Br2ICl [C2/m], -1.5% biaxial strain in the (001) plane by HSE06+D3 -> distance from Br to its farthest first-shell neighbor 2.706 angstrom, (001) out-of-plane strain 1.424 %
Al6P3SbAs2 [Cm] by PBEsol (remark: doubtful) -> ε_∞ (isotropic average) 9.482, orientationally averaged refractive index in the long-wavelength limit 3.079
GeSi3C4 [P-4m2] by PBEsol -> lowest Γ-point phonon frequency excluding acoustic modes (imaginary reported as negative) 205.7 cm⁻¹, ε_∞ (isotropic average) 7.307, orientationally averaged refractive index in the long-wavelength limit 2.703
tetragonal NbO5P [P4/nmm] by RS-DDH -> theoretical band-gap energy 5.7 eV